GGA-PBE predicts that Ni2Mn5O12 [P-1] has a calculated least direct gap of 0.61 eV.